At the r2SCAN level, V4Co3Ru (Im-3m) (remark: doubtful: the cells may be in different spin or electronic states, so their differences needn't come from the stated change) shows an enthalpy of mixing ΔH_mix from the Pm-3m end members VRu and VCo of -3.272 meV/atom. At the HSEsol level, CoRu3V4 (Im-3m) (remark: doubtful: the cells may be in different spin or electronic states, so their differences needn't come from the stated change) shows an enthalpy of mixing ΔH_mix from the Pm-3m end members VRu and VCo of -78.76 meV/atom. At the r2SCAN+rVV10 level, CoRuV2 (P4/mmm) (remark: doubtful: the cells may be in different spin or electronic states, so their differences needn't come from the stated change) shows an enthalpy of mixing ΔH_mix from the Pm-3m end members VRu and VCo of -15.99 meV/atom.